Computed values

| compound | space group | system | theory | result |
|---|---|---|---|---|
| CuCd₂ScTe₄ | #121 | - | r2SCAN | enthalpy of formation -0.66 eV per atom |
| antiperovskite Co₄N | - | at 4 GPa | PBEsol+DMFT | largest lasting magnetic moment of any d shell in the paramagnetic regime 1.711 Bohr magnetons; largest instantaneous d-electron local moment 1.909 Bohr magnetons |
| ScRh₄Ga₃ | #47 | - | BLYP | mean density of states in a window of roughly ±0.2 eV centred on EF 0.311 states/eV per atom |
| Ce2Pt4ZnPb3 | P-4m2 | - | HSE06 | theoretical bandgap energy 0.00 eV |